Simulation summary

[GGA-PBEsol] Ge5SiN8 (space group I-4) (remark: doubtful: it includes the strain energy of another functional's geometry): ΔEf = -0.26 eV atom⁻¹
[GGA-PBEsol] Hg5S4Se (space group R3m): ΔEf = -0.17 eV atom⁻¹
[r²SCAN] Hf₃Si₃As₈ (space group C2): ΔEf = -0.33 eV atom⁻¹
[GGA-PBEsol] Hg₅S₂Se₂Te (space group Imm2): ΔEf = -0.17 eV atom⁻¹